First-principles data

Task: estimate the r2SCAN shifted to the HSE06 gap result for Pu₂Ti₂O₇ (space group C2/m).
Answer: refractive index at 589 nm (at 39° from c) 2.06, refractive index at 589 nm (at 53° from c) 2.09 and refractive index at 589 nm (at 33° from b) 2.11